monoclinic Cs₂BeAlTiO₄(AsO₄) in Pc, no. 7 was studied in HSE, where its calculated electronic band gap equals 5.8 eV.
Within DD-RSH-CAM with spin-orbit coupling, orthorhombic ordered Hf₀.₅Zr₀.₅O₂ in P2₁2₁2₁, no. 19 is found to have a calculated electronic band gap of 6.6 eV.
Within r²SCAN, hexagonal Sc₂Co₃Si in P6₃/mmc, no. 194 is found to have a calculated electronic band gap of 0.0 eV.
Within HSE, orthorhombic perovskite LaGaO₃ is found to have a calculated electronic band gap of 5.4 eV. As measured, LaGaO3 (Pnma) has a band gap of 4.4 eV (orthorhombic perovskite).
Ba2MgTeO6 in Fm-3m was studied in HSE, where its calculated electronic band gap equals 3.9 eV.
Within HSE, orthorhombic Cd₁₄SnSe₁₆ in Pma2, no. 28 is found to have a calculated electronic band gap of 1.5 eV.
cubic NaLi₂Sb in Fm3̄m, no. 225 (start: r²SCAN) was studied in GW (G0W0 from r²SCAN), where its calculated electronic band gap equals 1.8 eV.
tetragonal ordered Cs₀.₇₅K₀.₂₅Au in P4/mmm, no. 123 (start: r²SCAN) was studied in GW (G0W0 from r²SCAN), where its calculated electronic band gap equals 1.5 eV.
Within HSE, monoclinic ordered BeSn₀.₅Si₀.₅As₂ in Pc, no. 7 is found to have a calculated electronic band gap of 1.2 eV.
Within HSE, monoclinic In₄SnSe₂S₆ in Cm, no. 8 is found to have a calculated electronic band gap of 0.8 eV.
Sr5La2Pd17 in P3m1 was studied in r²SCAN, where its calculated electronic band gap equals 0.0 eV.
Within an optimally tuned hybrid with spin-orbit coupling, orthorhombic Ba₄Sb₂O in Pnma, no. 62 is found to have a calculated electronic band gap of 1.8 eV.
Within G0W0 with spin-orbit coupling, rhombohedral LiAlTe₂ in R3, no. 146 is found to have a calculated electronic band gap of 3.6 eV.
Within HSE, CsGd2AlTa2O10 in P21/c is found to have a calculated electronic band gap of 4.9 eV.
rhombohedral KBa₇Bi₃Se₃ in R3, no. 146 was studied in r²SCANh, where its calculated electronic band gap equals 1.7 eV.
Within DD-r²SCANH with spin-orbit coupling, ZnSiTeO6 in P42nm is found to have a calculated electronic band gap of 4.4 eV.
rhombohedral RbBa₃TaO₆ in R3̄c, no. 167 was studied in r²SCAN0, where its calculated electronic band gap equals 6.1 eV.
tetragonal AuIn₅Se₈ in P4̄2m, no. 111 was studied in HSE, where its calculated electronic band gap equals 0.9 eV.
Within HSE, B4SbAs3 in Pmn21 is found to have a calculated electronic band gap of 1.5 eV.
Within HSE, orthorhombic HgBe₂Te₃ in Pmn2₁, no. 31 is found to have a calculated electronic band gap of 1.6 eV.
Within HSE, trigonal NaSrAlH₂F₄ in P3, no. 143 is found to have a calculated electronic band gap of 4.9 eV.
cubic Ba₄Al₆O₁₂Te in I4̄3m, no. 217 was studied in HSE, where its calculated electronic band gap equals 3.7 eV.
Within r²SCAN+U, LiMnPO4 in Imma is found to have a calculated electronic band gap of 3.7 eV.
Within r²SCAN, orthorhombic ScIn₂Te₄ in Cmmm, no. 65 is found to have a calculated electronic band gap of 0.0 eV.